Simulation summary

## amorphous multicomponent oxide with In, Ga and Zn cations in a mole ratio of 1:4:1, O atom (bonded to 2 Ga and 1 Zn; 3.32 Å from the defect) at an O vacancy (charge 0; the missing O was bonded to 3 Ga; nearest metals Ga at 1.5 Å, Ga at 1.7 Å, Ga at 2.3 Å, Ga at 3.1 Å and Zn at 3.1 Å)
HSE06 on r2SCAN geometries results
remark: such values missed their lab check; a learned potential made the glass
oxygen-17 quadrupolar coupling C_Q: 5.65 MHz

## amorphous multicomponent oxide with In, Ga and Zn cations in a mole ratio of 5:1:6, O atom (bonded to 3 In and 1 Zn; 3.82 Å from the defect) at interstitial H (charge -1; as H on metal; nearest metals In at 1.8 Å, Zn at 2.2 Å, Zn at 2.5 Å, Zn at 3.2 Å and In at 3.3 Å)
DFT (r2SCAN) results
remark: such values missed their lab check; a learned potential made the glass; usually not the lowest form at this charge
oxygen-17 quadrupolar coupling C_Q: -1.72 MHz
electric field gradient asymmetry parameter: 0.80

## amorphous multicomponent oxide with In, Ga and Zn cations in a mole ratio of 1:3:2, O atom (bonded to 1 In, 2 Ga and 1 Zn; 2.75 Å from the defect) at an O vacancy holding two H (charge +2; as one H on metal and a hydroxyl; the missing O was bonded to 1 In, 1 Ga and 2 Zn; nearest metals Ga at 1.7 Å, Zn at 2.1 Å, Zn at 2.3 Å, In at 2.8 Å and Ga at 3.5 Å)
DFT (r2SCAN) results
remark: such values missed their lab check; a learned potential made the glass
oxygen-17 quadrupolar coupling C_Q: 2.95 MHz
electric field gradient asymmetry parameter: 0.42

## amorphous multicomponent oxide with In, Ga and Zn cations in a mole ratio of 1:1:2, O atom (bonded to 2 In, 1 Ga and 1 Zn; 3.86 Å from the defect) at interstitial H (charge -1; as H on metal; nearest metals Zn at 1.7 Å, Zn at 1.7 Å, Zn at 2.7 Å, In at 2.9 Å and Zn at 3.0 Å)
DFT (r2SCAN) results
remark: such values missed their lab check; a learned potential made the glass; usually not the lowest form at this charge
oxygen-17 quadrupolar coupling C_Q: -3.02 MHz
electric field gradient asymmetry parameter: 0.58

## non-crystalline In-Zn oxide of metal composition In:Zn = 1:3, O atom (bonded to 2 In and 2 Zn; 3.91 Å from the defect) at interstitial H (charge -1; as a hydroxyl; nearest metals Zn at 2.4 Å, Zn at 2.5 Å, Zn at 2.6 Å, Zn at 2.6 Å and Zn at 2.7 Å)
DFT (r2SCAN) results
remark: such values missed their lab check; a learned potential made the glass; it may ionize in a larger cell; metals trap two of the electrons, and in HSE06 such forms are almost never as stable as charge +1
oxygen-17 quadrupolar coupling C_Q: -1.87 MHz
electric field gradient asymmetry parameter: 0.83

## amorphous multicomponent oxide with In, Ga and Zn cations in a mole ratio of 1:2:1, O atom (bonded to 1 In, 1 Ga and 1 Zn; to 1 In and 2 Ga without the defect; 3.03 Å from the defect) at interstitial H (charge -1; as H on metal; nearest metals Zn at 1.5 Å, Ga at 2.1 Å, In at 3.3 Å, Zn at 3.4 Å and Ga at 3.5 Å)
DFT (r2SCAN) results
remark: such values missed their lab check; a learned potential made the glass; usually not the lowest form at this charge; includes a lasting rearrangement of the glass
oxygen-17 quadrupolar coupling C_Q: -3.91 MHz
electric field gradient asymmetry parameter: 0.53

## amorphous InGaZnO4 quenched at 3 K/ps, O atom (bonded to 1 In and 3 Ga at 1.84 to 2.33 Å), defect-free, quenched sample 8
LAK on r2SCAN geometries results
remark: such values missed their lab check; a learned potential made the glass
oxygen-17 quadrupolar coupling C_Q: 3.31 MHz

## amorphous multicomponent oxide with In, Ga and Zn cations in a mole ratio of 3:1:1, O atom (bonded to 3 In and 1 Zn; 3.36 Å from the defect) at an O vacancy (charge +2; the missing O was bonded to 2 In and 2 Zn; nearest metals In at 2.0 Å, Zn at 2.3 Å, Zn at 2.3 Å, In at 3.0 Å and Zn at 3.4 Å)
LAK on r2SCAN geometries results
remark: such values missed their lab check; a learned potential made the glass; includes a lasting rearrangement of the glass
oxygen-17 quadrupolar coupling C_Q: -2.29 MHz

## amorphous multicomponent oxide with In, Ga and Zn cations in a mole ratio of 2:2:1, O atom (bonded to 3 Ga at 1.89 to 1.94 Å), defect-free, quenched sample 4
HSE06 on r2SCAN geometries results
remark: such values missed their lab check; a learned potential made the glass
oxygen-17 quadrupolar coupling C_Q: 5.71 MHz

## amorphous In-Ga-Zn oxide (In:Ga:Zn = 5:1:3), O atom (bonded to 3 In and 1 Zn at 1.92 to 2.30 Å), defect-free, quenched sample 2
HSE06 on r2SCAN geometries results
remark: such values missed their lab check; a learned potential made the glass
oxygen-17 quadrupolar coupling C_Q: 3.08 MHz

## amorphous In-Zn oxide (In:Zn = 1:5), O atom (bonded to 4 Zn; 2.90 Å from the defect) at an O vacancy (charge 0; the missing O was bonded to 1 In and 3 Zn; nearest metals Zn at 1.6 Å, Zn at 1.7 Å, In at 2.2 Å, Zn at 2.6 Å and Zn at 3.1 Å)
DFT (r2SCAN) results
remark: such values missed their lab check; a learned potential made the glass
oxygen-17 quadrupolar coupling C_Q: -2.10 MHz
electric field gradient asymmetry parameter: 0.85

## amorphous multicomponent oxide with In, Ga and Zn cations in a mole ratio of 2:1:2, O atom (bonded to 1 In and 2 Ga at 1.78 to 2.15 Å), defect-free, quenched sample 4
DFT (r2SCAN) results
remark: such values missed their lab check; a learned potential made the glass
oxygen-17 quadrupolar coupling C_Q: 4.41 MHz
electric field gradient asymmetry parameter: 0.66

## amorphous In-Ga-Zn oxide (In:Ga:Zn = 3:1:2), O atom (bonded to 2 In, 1 Ga and 1 Zn; to 1 In, 1 Ga and 1 Zn without the defect; 2.64 Å from the defect) at interstitial H (charge -1; as H on metal; nearest metals Ga at 1.6 Å, In at 2.2 Å, Zn at 3.2 Å, Zn at 3.3 Å and Zn at 3.3 Å)
DFT (r2SCAN) results
remark: such values missed their lab check; a learned potential made the glass; usually not the lowest form at this charge
oxygen-17 quadrupolar coupling C_Q: 1.49 MHz
electric field gradient asymmetry parameter: 0.56

## amorphous multicomponent oxide with In, Ga and Zn cations in a mole ratio of 4:2:3, O atom (bonded to 3 In and 1 Zn at 1.94 to 2.28 Å), defect-free, quenched sample 3
LAK on r2SCAN geometries results
remark: such values missed their lab check; a learned potential made the glass
oxygen-17 quadrupolar coupling C_Q: -1.25 MHz

## amorphous multicomponent oxide with In, Ga and Zn cations in a mole ratio of 2:1:1, O atom (bonded to 2 In and 1 Zn at 1.95 to 2.16 Å), defect-free, quenched sample 3
DFT (r2SCAN) results
remark: such values missed their lab check; a learned potential made the glass
oxygen-17 quadrupolar coupling C_Q: 2.13 MHz
electric field gradient asymmetry parameter: 0.18

## amorphous multicomponent oxide with In, Ga and Zn cations in a mole ratio of 10:1:1, O atom (bonded to 3 In; 3.90 Å from the defect) at interstitial H (charge -1; as a hydroxyl; nearest metals In at 2.5 Å, In at 2.8 Å, In at 2.8 Å, Ga at 2.8 Å and Zn at 2.9 Å)
DFT (r2SCAN) results
remark: such values missed their lab check; a learned potential made the glass; it may ionize in a larger cell; metals trap two of the electrons, and in HSE06 such forms are almost never as stable as charge +1; includes a lasting rearrangement of the glass
oxygen-17 quadrupolar coupling C_Q: 4.58 MHz
electric field gradient asymmetry parameter: 0.15

## non-crystalline In-Ga oxide of metal composition In:Ga = 1:1, O atom (neighbours Ga at 1.89 Å (which has 4 O), In at 2.05 Å (4 O), In at 2.10 Å (5 O); 2.53 Å from the defect) at an O vacancy (charge +2; the missing O was bonded to 3 In and 1 Ga; nearest metals In at 2.2 Å, Ga at 2.3 Å, In at 2.5 Å, In at 2.6 Å and Ga at 3.8 Å)
HSE06 on r2SCAN geometries results
remark: such values missed their lab check; a learned potential made the glass
oxygen-17 quadrupolar coupling C_Q: 6.34 MHz
electric field gradient asymmetry parameter: 0.47

## non-crystalline In-Ga oxide of metal composition In:Ga = 1:5, O atom (bonded to 3 Ga at 1.83 to 1.93 Å), defect-free, quenched sample 2
HSE06 on r2SCAN geometries results
remark: such values missed their lab check; a learned potential made the glass
oxygen-17 quadrupolar coupling C_Q: 5.31 MHz

## non-crystalline Ga-Zn oxide of metal composition Ga:Zn = 1:1, O atom (bonded to 1 Ga and 3 Zn; 4.00 Å from the defect) at an O vacancy (charge 0; the missing O was bonded to 2 Ga and 1 Zn; nearest metals Zn at 1.6 Å, Ga at 1.6 Å, Ga at 2.7 Å, Zn at 3.7 Å and Ga at 3.7 Å)
LAK on r2SCAN geometries results
remark: such values missed their lab check; a learned potential made the glass
oxygen-17 quadrupolar coupling C_Q: -4.40 MHz

## amorphous multicomponent oxide with In, Ga and Zn cations in a mole ratio of 1:1:4, O atom (bonded to 1 Ga and 3 Zn; 3.12 Å from the defect) at an O vacancy holding one H (charge +1; as H on metal; the missing O was bonded to 1 In and 3 Zn; nearest metals Zn at 1.9 Å, Zn at 1.9 Å, Zn at 1.9 Å, In at 2.4 Å and Zn at 3.4 Å)
DFT (r2SCAN) results
remark: such values missed their lab check; a learned potential made the glass
oxygen-17 quadrupolar coupling C_Q: 2.46 MHz
electric field gradient asymmetry parameter: 0.89

## amorphous multicomponent oxide with In, Ga and Zn cations in a mole ratio of 1:3:6, O atom (bonded to 1 In and 2 Zn; 2.99 Å from the defect) at an O vacancy (charge 0; the missing O was bonded to 1 In, 2 Ga and 1 Zn; nearest metals Ga at 1.7 Å, Ga at 1.7 Å, Zn at 1.8 Å, In at 2.7 Å and Ga at 3.2 Å)
LAK on r2SCAN geometries results
remark: such values missed their lab check; a learned potential made the glass; the sign means little, as η is near 1
oxygen-17 quadrupolar coupling C_Q: -3.18 MHz

## non-crystalline In-Zn oxide of metal composition In:Zn = 1:1, O atom (bonded to 1 In and 4 Zn at 1.94 to 2.36 Å), defect-free, quenched sample 3
DFT (r2SCAN) results
remark: such values missed their lab check; a learned potential made the glass
oxygen-17 quadrupolar coupling C_Q: 3.09 MHz
electric field gradient asymmetry parameter: 0.31

## non-crystalline In-Zn oxide of metal composition In:Zn = 2:1, O atom (bonded to 3 In and 1 Zn at 2.05 to 2.28 Å), defect-free, quenched sample 1
HSE06 on r2SCAN geometries results
remark: such values missed their lab check; a learned potential made the glass
oxygen-17 quadrupolar coupling C_Q: -3.69 MHz

## non-crystalline Ga-Zn oxide of metal composition Ga:Zn = 5:1, O atom (bonded to 4 Ga; 3.57 Å from the defect) at an O vacancy (charge +2; the missing O was bonded to 2 Ga and 2 Zn; nearest metals Ga at 2.2 Å, Ga at 2.4 Å, Zn at 2.5 Å, Zn at 2.7 Å and Ga at 3.0 Å)
LAK on r2SCAN geometries results
remark: such values missed their lab check; a learned potential made the glass; includes a lasting rearrangement of the glass; the sign means little, as η is near 1
oxygen-17 quadrupolar coupling C_Q: -2.26 MHz